Calculated properties

Crystal  Case  Method  Remark  Result
F⁻ attack on a SiH$_2$(OH)-GeH$_3$ cluster representing SiGe with Si–Ge bond rupture in aqueous medium  associative pathway, 3 additional explicit waters, etchant concentration 1 mol/L  DLPNO-CCSD(T)/CBS//B3LYP-D4 plus ωB97M-V/SMD solvation  this method missed its lab check; no saddle was found, so a constrained structure stands in for it  ΔG of TS1 for Si-F bond formation at 25 °C with respect to the separate reactants 35.4 kJ/mol
the aqueous cleavage of the Hf-O bond of Hf(OH)3-OTi(OH)3 (a cluster model of doped or mixed HfO2) by HF with H3O⁺  3 further explicit waters, etchant at 1 mol/L, its parts already together, a path on which the metal first binds the new group  LC-ωPBE-D3(BJ)/SMD//B3LYP-D4  this method missed its lab check; includes the metal's uptake of water; the metal may hold too few waters; forms with a further bridge, which can be much lower, were left out  ΔG of TS1 for Hf-F bond formation at 25 °C with respect to the separate reactants -59.4 kJ/mol; ΔG of the first intermediate (bond unbroken, new non-aqua ligand on the metal) vs. separated reactants at 25 °C -141.8 kJ/mol; G(INT2) − G(separated reactants) at 25 °C (bond intact, new non-aqua ligand on the metal) -124.7 kJ/mol; ΔG‡ for Hf-O bond cleavage via TS3 measured from the separated reactants at 25 °C -68.7 kJ/mol